Simulation summary

Calculations on a (11-20)-oriented surface of CdZnTe2 (space group P3m1) (thickness t = 8.8 Å) with DFT-PBEsol yield a mean distance to the nearest neighbour of 2.633 Å, a distance between the film's outermost nuclei of 7.361 Å and a shortest distance between two atoms of 2.562 Å.

Calculations on a (100)-oriented surface of In2Ga3As5 (space group C2) (thickness t = 4.6 Å) with DFT-PBEsol yield a mean distance to the nearest neighbour of 2.580 Å, a distance between the film's outermost nuclei of 3.581 Å and a shortest distance between two atoms of 2.493 Å.

Calculations on a (110)-oriented surface of K2TlIn (space group F-43m) (thickness t = 5.8 Å) with DFT-PBE yield a mean distance to the nearest neighbour of 3.202 Å, a distance between the film's outermost nuclei of 4.548 Å and a shortest distance between two atoms of 2.920 Å.

Calculations on a (010)-oriented surface of MgZn3O4 (space group Amm2) (thickness t = 11.7 Å) with DFT-PBEsol yield a mean distance to the nearest neighbour of 1.906 Å, a distance between the film's outermost nuclei of 10.74 Å and a shortest distance between two atoms of 1.844 Å.

With DFT (r2SCAN), we obtain for a film, in (001) orientation, of AgCl (approximately 11 Å thick, with Na on the outermost Ag sites) a mean distance to the nearest neighbour of 2.754 Å, a height between the outermost atoms of 8.463 Å and a distance from a replaced site to the nearest atom of the rest of the film of 2.735 Å.

Calculations on a (010)-oriented surface of In2GaP2As (space group Imm2) (thickness t = 12.3 Å) with DFT (r2SCAN) yield a mean distance to the nearest neighbour of 2.442 Å, a distance between the film's outermost nuclei of 10.51 Å and a shortest distance between two atoms of 2.362 Å.

With DFT-PBEsol, we obtain for a (11-20)-oriented surface of GaAlNP (space group P3m1) (thickness t = 3.5 Å) a mean distance to the nearest neighbour of 1.919 Å, a distance between the film's outermost nuclei of 2.745 Å and a shortest distance between two atoms of 1.788 Å.

Calculations on a (11-20)-oriented surface of TiTa3C3 (space group R3m) (thickness t = 4.6 Å) with DFT (LDA) yield a mean distance to the nearest neighbour of 2.038 Å, a distance between the film's outermost nuclei of 3.057 Å and a shortest distance between two atoms of 1.989 Å.

Calculations on a (110)-oriented surface of Hf2CN (space group P4/mmm) (thickness t = 4.6 Å) with DFT-PBEsol yield a mean distance to the nearest neighbour of 2.193 Å, a distance between the film's outermost nuclei of 2.364 Å and a shortest distance between two atoms of 2.149 Å.

With DFT-PBE, we obtain for a (010)-oriented surface of Pb2ZrTiO6 (space group Amm2) (thickness t = 8.0 Å) a mean distance to the nearest neighbour of 2.024 Å, a distance between the film's outermost nuclei of 7.830 Å and a shortest distance between two atoms of 1.752 Å.

Calculations on a (001)-oriented surface of SnGeO4 (space group P2/c) (thickness t = 5.1 Å) with DFT-PBE yield a mean distance to the nearest neighbour of 1.819 Å, a distance between the film's outermost nuclei of 4.730 Å and a shortest distance between two atoms of 1.749 Å.

Calculations on a (11-20)-oriented surface of CoPd (space group P-6m2) (thickness t = 6.6 Å) with DFT-PBEsol yield a mean distance to the nearest neighbour of 2.429 Å, a distance between the film's outermost nuclei of 5.448 Å and a shortest distance between two atoms of 2.301 Å.

With DFT-PBEsol, we obtain for a (001)-oriented surface of cubic Na3SbSe4 (thickness t = 7.4 Å) a mean distance to the nearest neighbour of 2.678 Å, a distance between the film's outermost nuclei of 6.742 Å and a shortest distance between two atoms of 2.479 Å.

With DFT-PBE, we obtain for a (001)-oriented surface of TlI (space group Fm-3m) (thickness t = 3.6 Å) a mean distance to the nearest neighbour of 3.561 Å, a distance between the film's outermost nuclei of 0.000 Å and a shortest distance between two atoms of 3.561 Å.

Calculations on a (0001)-oriented surface of GaInO3 (space group R-3) (thickness t = 14.1 Å) with DFT-PBEsol yield a mean distance to the nearest neighbour of 1.986 Å, a distance between the film's outermost nuclei of 12.02 Å and a shortest distance between two atoms of 1.920 Å.

Calculations on a (110)-oriented surface of FeNi2 (space group Pmmm) (thickness t = 6.0 Å) with DFT-PBEsol yield a mean distance to the nearest neighbour of 2.428 Å, a distance between the film's outermost nuclei of 4.006 Å and a shortest distance between two atoms of 2.419 Å.